## zinc selenide (ZnSe), H_i, q = +1, C3v
RPBE at r2SCAN's lattice results
H–Se bond length at the defect (64-site supercell, single k-point): 1.486 angstrom